## SiO2 on (001) silicon (model 2), Si atom (bonded to 1 O at 1.66 Å, 1 N at 1.70 Å and 2 Si at 2.35 to 2.37 Å; bonded to the added N; 2.7 Å into the Si from the interface) at a regular Si-Si bond with added NH (charge 0; 1.4 Å into the Si from the interface) in a stack
PBEsol ΔSCF on HSE06 geometries results
remark: atoms' shifts narrowly missed their lab check; one small model of the interface; the frozen core made Si's shifts 12% too large in test molecules
Si 2p CLS vs. the average BE inside defect-free Si: 1.21 eV
initial-state Si 2p CLS vs. the mean line of the defect-free Si interior: 0.61 eV
final-state shift ΔEFS(Si 2p) from the mean line inside defect-free Si: 0.60 eV

## beta-Si3N4, vacancy-Al pair (V(N)–Al(Si)), charge +2, on the N site with 3 Si at 1.73 Å, atom: Si with 3 N at 1.66 Å, 2.4 Å from the defect
PBEsol ΔSCF on r²SCAN geometries results
remark: such values missed their lab check; the frozen core may make Si's shifts 10 to 20% too large
change in silicon 2p binding energy from its perfect-crystal value: 1.66 eV

## Si(001)–Si4O5N2 interface, Si atom (bonded to 1 O at 1.65 Å and 3 Si at 2.34 to 2.51 Å; 1.1 Å into the Si from the interface) in a stack
PBEsol ΔSCF on HSE06 geometries results
remark: atoms' shifts narrowly missed their lab check; one small model of the interface; the frozen core made Si's shifts 12% too large in test molecules
Si 2p BE shift (reference: mean Si⁰ peak position inside the Si layer): 0.93 eV
Si 2p XPS shift (initial-state part, referenced to the average peak position inside the Si): 0.66 eV
ΔBE(Si 2p) from final-state screening (vs. silicon interior average): 0.27 eV

## La-doped HfO2/SiO2 on Si(001), Si atom (bonded to 4 Si at 2.33 to 2.37 Å; 1.9 Å into the Si from the Si/SiO2 interface at the channel's lower face) in a stack
PBEsol ΔSCF on HSE06 geometries results
remark: atoms' shifts narrowly missed their lab check; one small model of the interface; the frozen core made Si's shifts 12% too large in test molecules
Si 2p BE shift (reference: mean Si⁰ peak position inside the Si layer): -0.24 eV
Si 2p XPS shift (initial-state part, referenced to the average peak position inside the Si): -0.34 eV
ΔBE(Si 2p) from final-state screening (vs. silicon interior average): 0.10 eV

## Si, Se at a substitutional site, charge 0, atom: Si with 3 Si at 2.34 Å and 1 Se at 2.51 Å, 2.5 Å from the defect
HSE06 ΔSCF on r²SCAN geometries results
remark: such values missed their lab check; one k-point can split like atoms by about 0.3 eV; the frozen core may make Si's shifts 10 to 20% too large
change in silicon 2p binding energy from its perfect-crystal value: 0.18 eV

## 4H-SiC, P substituting for C, 4H polytype, charge +1, on the C site with 4 Si at 1.89 Å, atom: Si with 3 C at 1.85 Å and 1 P at 2.15 Å, 2.1 Å from the defect
r²SCAN ΔSCF results
remark: such values missed their lab check; the frozen core may make Si's shifts 10 to 20% too large
Si 2p XPS chemical shift vs. the equivalent site in the defect-free crystal: 0.42 eV
ΔEB(Si 2p) relative to the perfect-crystal Si site average: 0.40 eV
Si 2p initial-state CLS vs. the equivalent site in defect-free bulk: 0.48 eV
screening contribution to the Si 2p binding-energy shift with respect to the corresponding site in the pristine crystal: -0.06 eV

## SiO2/4H-SiC(1-100) stack, Si atom (bonded to 4 O at 1.61 to 1.65 Å; 4.3 Å into the amorphous SiO2 from the interface) in a stack
HSE06 ΔSCF results
remark: atoms' shifts narrowly missed their lab check; one small model of the interface; the frozen core made Si's shifts 12% too large in test molecules; includes this model's interface dipole
EB − ⟨EB⟩ for Si 2p (average taken inside the 4H-SiC): 2.73 eV